DFT results

crystal  symmetry  system  method  remark  enthalpy of formation [eV atom⁻¹]  experiment
HgClI  P2_1/m  -  DFT-LDA  doubtful: it includes the strain energy of another functional's geometry  -0.7  -
Cs2KWBrCl5  I4mm  -  r2SCAN meta-GGA  -  -1.6  -
CoNi2  C2/m  -  DFT (PBEsol)  -  0.0  -
AgPd2Zn  Fm-3m  started as I4/mmm  r2SCAN+SOC  -  -0.3  -
Cd2ZnO3  P-3m1  -  SCAN  doubtful: it includes the strain energy of another functional's geometry  -1.3  -
Ni2Cu5  R-3m  -  r2SCAN meta-GGA  -  0.0  -
TiCu4Cd  F-43m  -  DFT (PBEsol)  -  -0.1  -
CH6F6N3Sb  R-3m  -  rVV10  -  -1.3  -
TiPdAu  I4mm  -  SOGGA  -  -0.6  -
MgSc5Ni3Ag3  Imm2  -  DFT (PBEsol)  -  -0.3  -
In6AlAs7  R3m  -  r2SCAN meta-GGA  -  -0.4  -
Cs5CoSO2  P4/mmm  -  HSE06 hybrid DFT  doubtful: it includes the strain energy of another functional's geometry  -1.1  -
LuNbS4  C2/c  -  r2SCAN-L  doubtful: it includes the strain energy of another functional's geometry  -1.5  -
Fe4Ga  I4/m  -  DFT (PBEsol)  -  0.0  -
Mg2Cd3S3Se2  Imm2  -  MACE-MPA-0 (machine-learned potential)  -  -0.9  -
BaPtSn  P2_13  -  DFT (PBEsol)  -  -0.8  -
ordered NbSe0.75S1.25  P3m1  -  HSE06+D3(BJ)  doubtful: it includes the strain energy of another functional's geometry  -1.1  -
Sc2Ti3N4  P-3m1  -  DFT (PBEsol)  -  -1.8  -
Ag4Au5Pd  P2/m  -  HSE06 hybrid DFT  -  -0.1  -
tristrontium dibismuthide (Sr3Bi2)  R-3  -  DFT (PBEsol)  -  -0.9  -
ordered Ba0.5Sr0.5Te  P4/mmm  -  DFT-LDA  -  -1.8  -
MnAg3Se4  I-42m  ferromagnetic order  DFT-LDA  doubtful: it includes the strain energy of another functional's geometry  0.0  -
Zn5MnPt6  Immm  -  SevenNet-0 (machine-learned potential)  not the ground state  -0.5  -
wurtzite mercury sulfide  -  -  PET-OMat-S (machine-learned potential)  -  -0.1  HgS (P3121): formation enthalpy = -58.2 kJ/mol (298 K, red form)